| Crystal | Case | Theory | Remark | Result |
|---|---|---|---|---|
| Si(001)-(2×1) surface terminated with hydrogen except at the reaction site | band of the Si-Cl stretch of Cl bonded to Si (mixed with the motion of the slab's own bonds; one mode per cell) at the reacting site before the step Cl* + H* → HCl(g) (with both atoms from the first of two neighbouring top atoms that aren't dimerised (SiH-Cl and SiH-H); each site atom also has an outer H), 2.4 nm² supercell | rev-vdW-DF2 | - | wave number (harmonic) 510 cm^-1 |
| surface step Ni(CH2CHCH2)* + H* → Ni* + CH3CHCH2* on a NiSi(111) surface terminated by both Ni and Si | - | rev-vdW-DF2 | this method missed its lab check; the saddle is only one stage's, and another may be higher; DFT didn't follow the whole path | activation barrier with respect to the separately adsorbed reactants 1.32 eV |